Calculations on Ba3Ag2Au (Cmmm) with r2SCAN yield a PDOS(EF) of barium 5d orbitals per eV per atom of Ba of 1.21, a PDOS(EF) of silver 4d orbitals per eV per atom of Ag of 0.036 and a PDOS(EF) of gold 5d orbitals per eV per atom of Au of 0.061.

Calculations on HgN2Br2 (C2/m) with r²SCAN+rVV10 yield a formation energy relative to the convex hull of 10 meV atom⁻¹, an E_coh per atom of 2.99 eV atom⁻¹, a crystallographic density Dx of 4.69 g/cm^3 and a ΔHf (incl. SOC) of -0.331 eV atom⁻¹.

Calculations on Rb2Li2CeSe4 (C2/m) with r²SCAN+rVV10 yield a magnitude of e²qQ/h at the Li site of 0.040 MHz, a highest pure quadrupole resonance frequency of lithium of 0.021 MHz, an EFG Vzz (Ce) of 7.46 ×10²¹ V/m² and an asymmetry parameter of the electric field gradient at Ce of 0.11.

With r2SCAN, we obtain for hexagonal V4GaC3 (vanadium gallium carbide) (P63/mmc, #194) a density of states at the Fermi level of 0.36 per eV per atom.

With r2SCAN, we obtain for tetragonal Fe4Co intermetallic (I4/m, #87) an absorption cross section per unit volume of a small sphere in water from 400 to 700 nm of 15 μm²/μm³ and an absorption cross section per unit volume of a small sphere in water from 700 to 1350 nm of 5.8 μm²/μm³.

Calculations on monoclinic YSb3Te6 (P21/m, #11) with r²SCAN+rVV10 yield a hole mass 6° off the c-axis of 0.33 m_e, a m*h,b of 0.75 m_e and a hole mass 6° off the bc-plane normal of 1.8 m_e.

With r2SCAN, we obtain for tetragonal ScMnCu4Zn2 intermetallic (P4/mmm, #123) an EFG Vzz (Sc) of -0.35 ×10²¹ V/m², an asymmetry parameter of the electric field gradient at Sc of 0.00, a magnitude of e²qQ/h at the Sc site of 1.85 MHz, a highest pure quadrupole resonance frequency of scandium of 0.396 MHz, an EFG Vzz (Mn) of 1.09 ×10²¹ V/m² and an asymmetry parameter of the electric field gradient at Mn of 0.00.

Calculations on YPd4Au3O12 (Im-3) with HSE06 yield a calculated band gap of 0.00 eV.